Computed values

AlSb [F$\bar{4}$3m, cubic], lattice Al atom given an initial recoil energy, PKA bonded to 4 Sb, 144-atom supercell, T = 0 K, recoil about 3° off [$\bar{1}$$\bar{1}$$\bar{1}$] and 68° from the direction to a bonded neighbor, impact parameter 2.3 Å with the Sb atom 4.6 Å ahead
functional: r2SCAN molecular dynamics
remark: not checked against measurements; may depend on the cell's size, as an interstitial ended nearer an image of its vacancy; from the kinematics of one head-on collision with a free atom
minimum incident H ion energy to transfer the threshold displacement energy (any surviving defect): 171 eV
minimum incident He ion energy to transfer the threshold displacement energy (any surviving defect): 52.7 eV
minimum incident B ion energy to transfer the threshold displacement energy (any surviving defect): 29.0 eV
minimum incident F ion energy to transfer the threshold displacement energy (any surviving defect): 24.4 eV
minimum incident Ar ion energy to transfer the threshold displacement energy (any surviving defect): 24.6 eV
minimum incident As ion energy to transfer the threshold displacement energy (any surviving defect): 30.4 eV